LAK run on F in place of O in the a-HfO2 stack between TiN(111) electrodes, with an added 5.2 O/nm², N = 8.6×10¹³ cm⁻², 1.9 Å from the electrode's outermost plane at interface 1, site with 1 Hf and 3 Ti bonds (remark: one site in one model; the defect moves or rebonds away from this site; unstable Bader basins) finished: Bader electron transfer from the defect to the electrode = 0.12, Q_Bader(F) = -0.84 e